Calculated properties

TiSb2 in I4/mcm, (101) surface, 11.0 Å film
functional: DFT-PBE
mean density of states in a window of roughly ±0.2 eV centred on EF: 0.664 states/eV per atom

Ni2GeSi in P2_1, no. 4, (001)-oriented surface, 9.2 Å thick film
functional: DFT-PBE
mean density of states in a window of roughly ±0.2 eV centred on EF: 0.319 states/eV per atom

FeCoSeTe in Pmm2, no. 25
functional: rev-vdW-DF2
mean density of states in a window of roughly ±0.2 eV centred on EF: 0.546 states/eV per atom
mean Fermi speed: 3.236 10⁵ m/s

PtNi2 in Immm, no. 71
functional: DFT-PBEsol
mean density of states in a window of roughly ±0.2 eV centred on EF: 1.488 states/eV per atom
mean Fermi speed: 2.724 10⁵ m/s
spin polarisation near the Fermi level: -68.03 %
maximum site-projected spin moment: 0.710 μB

MoPt2-type VNi2, (001)-oriented surface, 11.3 Å thick film
functional: DFT (LDA)
mean density of states in a window of roughly ±0.2 eV centred on EF: 1.195 states/eV per atom

InBi, (100) film, approximately 10 Å thick, with Sb on the outermost Bi sites
functional: DFT-PBEsol
mean density of states in a window of roughly ±0.2 eV centred on EF: 0.343 states/eV per atom

KTl2Bi in Fm-3m, (110) surface, 11.5 Å film
functional: DFT-PBE
mean density of states in a window of roughly ±0.2 eV centred on EF: 0.266 states/eV per atom

HfTiMo2C4 in C2/m, no. 12, (010)-oriented surface, 7.8 Å thick film
functional: DFT-PBE
mean density of states in a window of roughly ±0.2 eV centred on EF: 0.583 states/eV per atom

Pt, (111) film, about 9 Å thick, with Ru for the outermost Pt
functional: DFT-PBE
mean density of states in a window of roughly ±0.2 eV centred on EF: 1.654 states/eV per atom

L12 TiZn3 in Pm-3m, (111) surface, 17.8 Å film
functional: optB86b-vdW
mean density of states in a window of roughly ±0.2 eV centred on EF: 0.778 states/eV per atom

TiPdSi2 in P2_1/m, no. 11, (010)-oriented surface, 5.3 Å thick film
functional: DFT (r2SCAN)
mean density of states in a window of roughly ±0.2 eV centred on EF: 0.575 states/eV per atom

zinc blende TaC, (110)-oriented surface, 15.3 Å thick film
functional: DFT-PBEsol
mean density of states in a window of roughly ±0.2 eV centred on EF: 0.364 states/eV per atom